Simulation summary

Within r²SCAN+D3(BJ), a neutral vacant Al site (VAl) in IrAlF6 in R-3, No. 148 (32-atom host supercell) is found to have a total magnetic moment per cell of 3 μ_B and a maximum local spin moment of 0.514 μ_B. Within HSEsol, a substitutional Cd impurity at the Mn site (CdMn) in MnAuSe4 in P2/m, No. 10 (x_Cd = 25%) is found to have a total magnetic moment per cell of 10.87 μ_B and a maximum local spin moment of 3.821 μ_B. Within DFT (r2SCAN), a substitutional Cl impurity at the S site (ClS) in a sheet of SrS2O6 (x_Cl = 12.5%) is found to have a total magnetic moment per cell of 1 μ_B and a maximum local spin moment of 0.137 μ_B. Within PBEsol+D3, a substitutional Se impurity at the Br site (SeBr) in BeBr2 in Ibam, No. 72 (x_Se = 12.5%) is found to have a total magnetic moment per cell of 1 μ_B and a maximum local spin moment of 0.341 μ_B.